We ran PBE0-D3(BJ) on gaseous SeH(OMe) and found that its total dipole moment is 1.39 D, its orbital energy of the HOMO is -6.79 eV, its calculated HOMO-LUMO energy gap is 5.56 eV, its zero-point energy (ZPE) is 129.5 kJ mol⁻¹, its standard molar entropy S°_m(298 K) is 299 J/(mol K) and its strongest infrared absorption peak, harmonic wavenumber is 1077 cm-1.